{"compound": "Ga₂AlBP₄", "space_group": "P4̄2m", "method": "GFN1-xTB (tight binding)", "atomic volume [Å3/atom]": 19.5}
{"compound": "InGa3Te2S2", "space_group": "P3m1", "method": "DFT-LDA", "atomic volume [Å3/atom]": 25.8}
{"compound": "AlAsS₃Se", "space_group": "P1", "method": "GGA-PBEsol", "atomic volume [Å3/atom]": 24.1}
{"compound": "CaRh3InGe", "space_group": "P-6m2", "method": "HSE06 hybrid DFT", "atomic volume [Å3/atom]": 18.5}